Simulation summary

An In atom (neighbours O at 2.13, 2.19, 2.20 and 2.37 Å; nearest metal Ga at 3.13 Å; 2.01 Å from the defect) with the most spin in its sphere at an O vacancy (charge +1; the missing O was bonded to 2 In and 1 Ga; nearest metals In at 2.0 Å, Ga at 3.1 Å, In at 3.1 Å, Ga at 3.2 Å and Ga at 3.2 Å) in amorphous InGaO_x (In/Ga = 1/1) was studied in r2SCAN (remark: a learned potential made the glass; this form is never the stable one in HSE06), where its spin-up minus spin-down s-electron count in the atomic PAW sphere equals 0.241 electrons, its α minus β p-electron population in the atom's PAW sphere equals 0.099 electrons and its n<sub>d</sub>↑ − n<sub>d</sub>↓ in the atom's PAW sphere equals -0.004 electrons.